## monoclinic hafnium dioxide, hafnium-site barium neighboring a missing oxygen atom, charge +1, spin 1/2, on the O site with 3 Hf at a mean 2.08 Å, about C1 symmetry, nucleus: Hf with 7 O at 2.01 to 2.27 Å, 4.07 Å from the atom with the most spin
HSE06 hybrid DFT results
remark: this charge is never the stable one; the isotropic part lacks core polarization
Hf-177 isotropic HFCC: 4.09 MHz
¹⁷⁷Hf anisotropic hyperfine parameter b (A∥ = a + 2b): 1.11 MHz